Computed values

4H-SiC(0001) with each outermost Si atom capped by a single OH, reaction O-H* + HfCp(NMe2)3 → O-Hf(NMe2)3* + CpH (HfCp(NMe2)3 = (cyclopentadienyl)tris(dimethylamido)hafnium), supercell area of 0.98 nm²
functional: HSE06-D3(BJ)//r2SCAN+rVV10
remark: not checked against measurements; on the hexagonally stacked one of this polytype's two terraces; other bonds change too
reaction energy including product desorption, relative to the separated reactants: -1.17 eV

a-Si2N2O surface with 1.7 NH2 nm⁻², 3.4 OH nm⁻² and 3.4 NH nm⁻², reaction O-[C3H9Si]* + Ru(EtCp)2 → O-Ru(EtCp)* + [C3H9Si]EtCp (Ru(EtCp)2 = bis(ethylcyclopentadienyl)ruthenium) at a full inhibitor layer of (dimethylamino)trimethylsilane (bound by SiMe3(NMe2) + H* → SiC3H9* + C2H7N; 2.5 per nm²), less one molecule per cell,, supercell area of 1.18 nm²
functional: ωB97M-V//r2SCAN+rVV10
remark: not checked against measurements; its edge-sharing tetrahedra may be unusually reactive; one patch of a glass that a learned potential made; the slab has a lower form
energy change of reaction from isolated reactants to adsorbed products: 3.05 eV
reaction energy including product desorption, relative to the separated reactants: 3.67 eV